First-principles data

Ca₂LaCu₄Si₄ (space group Immm); OFR2; D(E) averaged from about 0.4 eV below to about 0.4 eV above EF 0.442 states/eV per atom